Within rev-vdW-DF2, Mo(CH2CHCH2)Cp adsorbed on Mo(111) is found to have a shortest bond from adsorbate Mo to surface Mo of 2.48 angstrom, a nearest-neighbour C_ads–Mo_surf distance of 2.31 angstrom, a nearest-neighbour H_ads–Mo_surf distance of 2.16 angstrom, a longest Mo–C bond in the adsorbed species of 2.55 angstrom, a longest carbon-carbon bond length in the adsorbate of 1.45 angstrom and a C-H bond length of the adsorbed species of 1.14 angstrom.